CoGe2Pd3Si2 [P4mm] by PBEsol -> V/N 14 Å³/atom
Cu2HgSiSe2Te2 [Aem2] by PET-MAD-S 1.6 (machine-learned potential) -> V/N 25 Å³/atom
Hf4Mo [R-3m] by optPBE-vdW -> V/N 21 Å³/atom
Cd2MgZn6 [C2/m] by r²SCAN -> V/N 17 Å³/atom
Eu3MgPt4 [P4/mmm] by PET-OMat-S (machine-learned potential) -> V/N 21 Å³/atom
Au4SbSn [P4mm] by r²SCAN -> V/N 21 Å³/atom
AsRhZr [P4/nmm] by PBEsol -> V/N 19 Å³/atom
IrMnNiV [Pmmm] by WC (remark: doubtful) -> V/N 12 Å³/atom